Simulation summary

P occupying a Ni site at the coincidence-site-lattice Σ7 (321)[-111] symmetric tilt boundary in CsCl-type NiAl, substituting for Ni 0.4 Å from the boundary plane, one solute atom per 0.92 nm² by DFT (r2SCAN) (remark: not checked against measurements; the solute relaxes over 1 Å off that site) -> energy of the segregated solute minus that of the solute on a substitutional site in bulk NiAl -1.06 eV